Calculated properties

Mg2Pd4AuBi in R-3m, (11-20) surface, 11.3 Å film; hybrid DFT (HSE06); calculated electronic band gap: 0.00 eV
ScMnGe in P-62m; DFT (r2SCAN); calculated electronic band gap: 0.00 eV
Sc5CoNi4 in P4/mmm, (110) surface, 4.4 Å film; hybrid DFT (HSE06); calculated electronic band gap: 0.00 eV
(110)-oriented Fr2Se surface in Fm-3m, 8.9 Å thick; hybrid DFT (HSE06); calculated electronic band gap: 1.76 eV
(001)-oriented HfTe2Cl2 surface in C2/m, 12.9 Å thick; hybrid DFT (HSE06); calculated electronic band gap: 1.03 eV
(100)-oriented ErPdAsP surface in P4/nmm, 3.9 Å thick; EV93; calculated electronic band gap: 0.00 eV
Sr8RuIrO12 in R-3; hybrid DFT (HSE06); calculated electronic band gap: 0.84 eV
Sb4O2S2TeSe in Cm; DFT (r2SCAN); calculated electronic band gap: 0.88 eV
Cs2U2O6BrCl in Pm; MS2; calculated electronic band gap: 1.97 eV
Sm2CrMoO8 in I-4m2; hybrid DFT (HSE06); calculated electronic band gap: 0.00 eV
(11-20)-oriented Y2InP surface in R-3m, 7.7 Å thick; HISS; calculated electronic band gap: 0.00 eV
(001)-oriented BaAsF surface in Cmcm, 4.3 Å thick; hybrid DFT (HSE06); calculated electronic band gap: 0.00 eV
BaMgO2 in Pnma; DFT (PBEsol); calculated electronic band gap: 3.21 eV
TiIr4Al5 in P4/mmm; DFT (PBEsol); calculated electronic band gap: 0.00 eV
CoCuAl2 in Fm-3m; hybrid DFT (HSE06); calculated electronic band gap: 0.00 eV
(010)-oriented ordered Ga0.5Al0.5N surface in Pna21, 15.7 Å thick; hybrid DFT (HSE06); calculated electronic band gap: 3.88 eV